* La3YIn2Se3S3 [#8]: PBEsol bulk modulus B 54 GPa
* Zr2PtNiGe2 (zirconium platinum nickel germanide) [#160]: MACE-MPA-0 (machine-learned potential) elastic stiffness c44 59.50 GPa, Poisson's ratio (Voigt–Reuss–Hill average) 0.331, vL (polycrystal) 5.285 km s⁻¹, polycrystalline shear wave velocity 2.654 km s⁻¹, Debye temperature derived from elastic moduli 334.9 K